Calculated properties

We ran r²SCAN, quasi-harmonic to first order on YRhB4 (No. 65) and found that its average linear CTE at 300 K (r2SCAN) is 6.7 ppm/°C, its r2SCAN average linear TEC in the range 300–1000 K is 8.4 ppm/°C, its average Grüneisen parameter at 300 K (r2SCAN) is 1.53, its thermal pressure coefficient αK_T at 300 K calculated with r²SCAN is 4.25 MPa/K, its coefficient of thermal expansion αa in the a direction at 300 K calculated with r2SCAN is 5.0 ppm/°C and its r2SCAN lattice thermal expansion coefficient (1/b)(db/dT) at 300 K is 5.4 ppm/°C.
We ran r²SCAN, quasi-harmonic to first order on TmZn3 (No. 62) and found that its average linear CTE at 300 K (r2SCAN) is 15.7 ppm/°C, its r2SCAN average linear TEC in the range 300–1000 K is 16.2 ppm/°C, its average Grüneisen parameter at 300 K (r2SCAN) is 1.72 and its thermal pressure coefficient αK_T at 300 K calculated with r²SCAN is 3.98 MPa/K.